Simulation summary

| Crystal | Space group | Case | Functional | Remark | Result |
|---|---|---|---|---|---|
| Hf1 Sc1 Zr2 | P4/mmm, tetragonal | neutral Zr_Hf defect, 32-atom cell | HSE12s | - | density of states N(E) averaged over approximately EF ± 0.4 eV 1.150 states/eV per atom |
| Ga3 La2 Pt4 Zn1 | P-4m2, tetragonal | neutral V_Pt defect (site 3 of 3), 30-atom cell | r2SCAN+SOC | - | density of states N(E) averaged over approximately EF ± 0.4 eV 0.596 states/eV per atom |
| Al2 Ba1 Mg6 | P4/mmm, tetragonal | Au_Mg defect (14-fold site), 4.17% Au | HSE06 | - | density of states N(E) averaged over approximately EF ± 0.4 eV 0.357 states/eV per atom |
| O8 Ru3 Sr2 | C2/m, monoclinic | - | HSE06 | - | density of states N(E) averaged over approximately EF ± 0.4 eV 0.015 states/eV per atom; maximum site-projected spin moment 1.394 Bohr magnetons |
| Ag1 Au3 | Cmmm, orthorhombic | neutral Ag_i defect, 32-atom cell | r2SCAN+SOC | - | density of states N(E) averaged over approximately EF ± 0.4 eV 0.260 states/eV per atom |
| Mo1 Nb1 Se8 Ta2 | Imm2, orthorhombic | - | rVV10 | - | density of states N(E) averaged over approximately EF ± 0.4 eV 0.641 states/eV per atom |
| Pt8LiCu23 | P4/mmm | - | r2SCAN | - | density of states N(E) averaged over approximately EF ± 0.4 eV 0.443 states/eV per atom |
| S1 Sb3 Sc5 | P-31m, trigonal | N_S defect, 1 in 6 | r2SCAN | - | density of states N(E) averaged over approximately EF ± 0.4 eV 0.690 states/eV per atom |
| Al1 C1 Nb1 Zr1 | P-3m1, trigonal | - | rev-vdW-DF2 | - | density of states N(E) averaged over approximately EF ± 0.4 eV 0.388 states/eV per atom |
| Nb4WGe3 | I4/mcm | - | r2SCAN | - | density of states N(E) averaged over approximately EF ± 0.4 eV 0.525 states/eV per atom |
| Cl1 O4 P1 U1 | Cmcm, orthorhombic | - | r2SCAN | doubtful | density of states N(E) averaged over approximately EF ± 0.4 eV 0.253 states/eV per atom; spin polarization ratio near the Fermi energy 99.99 % |
| Sc6As2Te3Se | P-1 | I substituting for Te (site 1 of 2), 1 in 9 | r2SCAN | - | density of states N(E) averaged over approximately EF ± 0.4 eV 0.512 states/eV per atom |
| damiaoite (PtIn2) | - | Na_In defect, 1 in 16 | vdW-DF3-opt2 | - | density of states N(E) averaged over approximately EF ± 0.4 eV 0.385 states/eV per atom |
| Fe1 Sc6 Zn5 | C2/m, monoclinic | - | r2SCAN | - | density of states N(E) averaged over approximately EF ± 0.4 eV 0.615 states/eV per atom |
| In7 Pd3 | Im-3m, cubic | Bi_Pd defect, 1 in 12 | AM05 | - | density of states N(E) averaged over approximately EF ± 0.4 eV 0.296 states/eV per atom |
| eta-carbide-type Ti3Cu3O | - | Ag_Cu defect (6-fold site), 1 in 12 | mBEEF | - | density of states N(E) averaged over approximately EF ± 0.4 eV 0.845 states/eV per atom |
| D03 Fe3Ga | - | Mo_Ga defect, 1 in 8 | r2SCAN | doubtful | density of states N(E) averaged over approximately EF ± 0.4 eV 0.692 states/eV per atom; spin polarization ratio near the Fermi energy -49.25 %; cell spin magnetic moment 60.3 Bohr magnetons; maximum site-projected spin moment 2.747 Bohr magnetons |
| Ca3In4Ge2 | P31m | - | rev-vdW-DF2 | - | density of states N(E) averaged over approximately EF ± 0.4 eV 0.373 states/eV per atom |
| Ir1 Mo3 | Pm-3n, cubic | - | PBEsol | - | density of states N(E) averaged over approximately EF ± 0.4 eV 1.080 states/eV per atom |
| Hf1 Se8 Ta1 Zr2 | C2/m, monoclinic | - | PBEsol | - | density of states N(E) averaged over approximately EF ± 0.4 eV 0.323 states/eV per atom |
| Mo3 S8 Zr1 | Imm2, orthorhombic | P_S defect (site 2 of 4), 1 in 16 | HSE12s | - | density of states N(E) averaged over approximately EF ± 0.4 eV 0.236 states/eV per atom |
| Ca4 Ga2 N1 | I4_1/amd, tetragonal | - | r2SCAN | - | density of states N(E) averaged over approximately EF ± 0.4 eV 0.347 states/eV per atom; isotropic shear modulus μ (Hill approximation) 34.79 GPa; VRH-averaged elastic modulus E 84.64 GPa; elastic stiffness coefficient c11 102.0 GPa; elastic stiffness coefficient c12 29.99 GPa; elastic stiffness coefficient c13 27.80 GPa |
| As3 Sc8 Si1 Te4 | R-3m, rhombohedral | - | r2SCAN+SOC | - | density of states N(E) averaged over approximately EF ± 0.4 eV 0.402 states/eV per atom |
| YbNi2B2C | I4/mmm | - | r2SCAN | doubtful: the average over energy may be far from the value at the Fermi level itself, and can even change the other way | density of states N(E) averaged over approximately EF ± 0.4 eV 1.608 states/eV per atom |
| Bi1 Hf18 Si11 | Amm2, orthorhombic | - | PBEsol | - | density of states N(E) averaged over approximately EF ± 0.4 eV 0.634 states/eV per atom |
| Ge2 Pd1 Zr2 | C2/m, monoclinic | neutral V_Zr defect (15-fold site), 30-atom cell | PBEsol | - | density of states N(E) averaged over approximately EF ± 0.4 eV 0.516 states/eV per atom |
| Mg2Y3Al | P-3m1 | Au substituting for Mg, 1 in 12 | r2SCAN+D3(BJ)-ATM | - | density of states N(E) averaged over approximately EF ± 0.4 eV 0.762 states/eV per atom |
| Al1 Mo1 N2 Ta2 | P4/nmm, tetragonal | neutral V_Al defect, 48-atom cell | r2SCAN | - | density of states N(E) averaged over approximately EF ± 0.4 eV 0.266 states/eV per atom |
| fluorite-type PtSn2 | - | Pd_Sn defect, 1 in 16 | LDA | - | density of states N(E) averaged over approximately EF ± 0.4 eV 0.384 states/eV per atom |
| D024 ZrPt3 | P6_3/mmc, hexagonal | - | SG4 | - | density of states N(E) averaged over approximately EF ± 0.4 eV 0.225 states/eV per atom |
| PtZn3 | Pm-3m | Cu substituting for Pt, 1 in 8 | optB88-vdW | - | density of states N(E) averaged over approximately EF ± 0.4 eV 0.295 states/eV per atom |
| YPdSn | P31m | Ni substituting for Pd (next to 6 Sn and 3 Y), 1 in 9 | HISS | - | density of states N(E) averaged over approximately EF ± 0.4 eV 0.295 states/eV per atom |